First-principles data

Formula & Functional & Remark & Activation barrier from the adsorbed reactant [eV] \\
\hline
the reaction cyclo[C(CH2CH)CHCHCHCH]* → cyclo[C(CH2C)CHCHCHCH]* + H* on Ir(100) & rev-vdW-DF2 & this method missed its lab check & 0.67 \\